First-principles data

crystal  system  theory  remark  mean S-Ge ICOHP (added S bonded to 2 Ge) [eV]  mean S-Ge bond order ICOBI (added S bonded to 2 Ge)
initially bare rutile GeO2(110), after replacing 0.9 O per nm² by S  1.07 nm² cell  r²SCAN+rVV10  from a provisional projection; sensitive to the slab's thickness  -6.37  0.85